Simulation summary

Rh3Ti2 (001) (I4/mmm) (film 7.5 angstroms in thickness) was studied in rev-vdW-DF2 (remark: doubtful), where its work function φ equals 4.67 eV.
AgNi2Co3 (11-20) (P-6m2) (film 7.6 angstroms in thickness) was studied in BEEF-vdW, where its work function φ equals 4.52 eV.